Simulation summary

crystal, system, functional, resulting in-plane strain in the transverse direction [%]
tungsten molybdenum selenide WMoSe4, "isolated sheet, uniaxial strain ε_xx = +0.8%, x ∥ shortest lattice vector", DFT (PBEsol), -0.157
Y2C2IBr, "sheet, +3% uniaxial strain in its plane, at right angles to a shortest lattice vector", DFT (PBE), -0.251